LDA gives trigonal Hf4Nb [P-3m1] (under an applied pressure of 2 GPa) a change in volume of -1.518 %. PBE+D3(BJ) gives tetragonal WS3 [P4/nmm] (under an applied pressure of 1.5 GPa) a change in volume of -5.363 %. r2SCAN predicts that trigonal Sn5Ge11 [P3m1] (under an applied pressure of 3 GPa) has a change in volume of -4.505 %. PBEsol gives hexagonal Ti2InC [P6_3/mmc] (under an applied pressure of 12 GPa) a change in volume of -7.026 %.